Computed values

Ga3Pd2Sr [P6/mmm], neutral gallium-site vacancy (V(Ga)), 36-atom cell, chemical potentials of the pure elements; PET-OMat-S (machine-learned potential); defect formation enthalpy ΔH_f: 0.99 eV
CdHg5Te6 [P3m1], neutral mercury-on-tellurium antisite (Hg(Te)) (site 3 of 6), 36-atom cell, chemical potentials of the pure elements; SevenNet-l3i5 (machine-learned potential); defect formation enthalpy ΔH_f: 0.90 eV
MoW7 [Im-3m], neutral tungsten-site vacancy (V(W)) (next to 8 W), 32-atom supercell, W-rich conditions; SevenNet-0 (machine-learned potential); defect formation enthalpy ΔH_f: 3.05 eV
GaPdSrZn [R3m], neutral strontium-site vacancy (V(Sr)), 32-atom cell, chemical potentials of the pure elements; vdW-DF2 (remark: doubtful: it includes the strain energy of another functional's geometry); defect formation enthalpy ΔH_f: 2.20 eV